Nb3B4 (001) (Immm) on WC (10-10) (P-6m2) / r²SCAN+rVV10 / interface separation energy: 5.07 J m⁻² / minimum atom–atom distance between film and substrate: 2.04 Å / junction contact potential: -1.39 eV
PbS (111) (Fm-3m) on Li3P (0001) (P63/mmc) / r²SCAN+rVV10 / interface separation energy: 0.938 J m⁻² / minimum atom–atom distance between film and substrate: 2.38 Å / interface dipole: 0.822 eV
LiRhO2 (10-14) (R-3m) on Ga2O3 (100) (C2/m), coincidence cell 2 / r²SCAN+rVV10 / interface separation energy: 2.29 J m⁻² / minimum atom–atom distance between film and substrate: 1.98 Å / interface dipole: -0.389 eV
CdSe (111)A (F-43m) on Cs2O (0001) (R-3m) / r²SCAN+rVV10 / interface separation energy: 0.369 J m⁻² / minimum atom–atom distance between film and substrate: 3.93 Å / interface dipole: 1.49 eV
KMnF3 (111) (Pm-3m) on WSe2 (0001) (P63/mmc) / r²SCAN+rVV10 / interface separation energy: 0.287 J m⁻² / minimum atom–atom distance between film and substrate: 2.92 Å / interface dipole: 0.391 eV
Fm-3m SnF3(100) on P4/nmm SmSF(001) / r²SCAN+rVV10 / interface separation energy: 0.534 J m⁻² / minimum atom–atom distance between film and substrate: 2.28 Å / interface dipole: 0.127 eV
R-3m PtCoO2(01-12) on Pn-3m Cu2O(110) / r²SCAN+rVV10 (remark: this method failed a lab check: work of separation) / interface separation energy: 1.52 J m⁻²
P-3m1 ZrSe2(0001) on I-42d CuInS2(101) / r²SCAN+rVV10 / interface separation energy: 0.222 J m⁻² / minimum atom–atom distance between film and substrate: 2.46 Å / interface dipole: 0.0216 eV